First-principles data

1. SnGe₂ (space group #156): rSCAN density of electronic states g(E) within roughly 0.2 eV on either side of the Fermi level 0.037 states/eV per atom
2. L12 LaSn3 (space group Pm-3m): PBEsol (remark: doubtful) density of electronic states g(E) within roughly 0.2 eV on either side of the Fermi level 0.582 states/eV per atom
3. SnReTe₄ (space group #187), pressure: 4 GPa: LDA density of electronic states g(E) within roughly 0.2 eV on either side of the Fermi level 0.746 states/eV per atom
4. AgSbTe2 (space group P4/mmm): r²SCAN+rVV10 (remark: doubtful) density of electronic states g(E) within roughly 0.2 eV on either side of the Fermi level 0.362 states/eV per atom, average electron speed at the Fermi level 5.247 10⁵ m/s
5. YZnPb (space group #74): PBEsol density of electronic states g(E) within roughly 0.2 eV on either side of the Fermi level 0.682 states/eV per atom
6. Au (gold) (space group #225): LAK density of electronic states g(E) within roughly 0.2 eV on either side of the Fermi level 0.280 states/eV per atom, average electron speed at the Fermi level 14.24 10⁵ m/s
7. GdHgPb (space group #194): PBEsol (remark: doubtful) density of electronic states g(E) within roughly 0.2 eV on either side of the Fermi level 0.891 states/eV per atom, spin polarization P close to the Fermi level -61.33 %
8. NbTe₂ (niobium ditelluride), two-dimensional crystal: PBEsol density of electronic states g(E) within roughly 0.2 eV on either side of the Fermi level 0.632 states/eV per atom
9. YZn5 (space group P6/mmm), on the lattice of YNi5: WC density of electronic states g(E) within roughly 0.2 eV on either side of the Fermi level 0.286 states/eV per atom
10. Ta₄MoC₅ (space group #166): PBEsol density of electronic states g(E) within roughly 0.2 eV on either side of the Fermi level 0.359 states/eV per atom
11. VOBr (vanadium(III) oxybromide), two-dimensional crystal, biaxially strained in plane by +1.5%: PBEsol density of electronic states g(E) within roughly 0.2 eV on either side of the Fermi level 0.791 states/eV per atom, spin polarization P close to the Fermi level 98.67 %, largest atomic spin magnetic moment 1.495 μB, E_strain 4.686 meV atom⁻¹, average in-plane stress (tensile positive) 2.383 N/m
12. HgGaO₂ (space group #99): optB86b-vdW+U density of electronic states g(E) within roughly 0.2 eV on either side of the Fermi level 0.372 states/eV per atom, average electron speed at the Fermi level 4.183 10⁵ m/s